Calculated properties

Within DFT (r2SCAN), technetium replacing hafnium in monoclinic HfO2 (space group P21/c) (defect charge of +3) (remark: such values missed their lab check, which had only other elements; the frozen core may make Hf's shifts 10 to 20% too large) is found to have an initial-state Hf 4f binding-energy shift from the perfect crystal (one atom 3.4 Å from the defect's centre, the lower in value of 2 sorts there) of 0.63 eV, an initial-state Hf 4f binding-energy shift from the perfect crystal (one atom 3.4 Å from the defect's centre, the higher in value of 2 sorts there) of 0.75 eV, an initial-state Hf 4f binding-energy shift from the perfect crystal (one atom 3.5 Å from the defect's centre, the 3rd highest in value of 3 sorts there) of 0.45 eV, an initial-state Hf 4f binding-energy shift from the perfect crystal (mean over 2 atoms 3.5 Å from the defect's centre, the 2nd highest in value of 3 sorts there) of 0.54 eV, an initial-state Hf 4f binding-energy shift from the perfect crystal (one atom 3.5 Å from the defect's centre, the highest in value of 3 sorts there) of 0.66 eV and an initial-state Hf 4f binding-energy shift from the perfect crystal (one atom 3.6 Å from the defect's centre) of 0.57 eV.